DFT results

We ran r2SCAN+rVV10 on TeSeO [No. 11] and found that its hole effective mass at 17° from the normal to the bc plane is 0.66 m₀, its effective mass of holes in the b direction is 0.81 m₀ and its hole effective mass at 17° from the c axis is 1.1 m₀.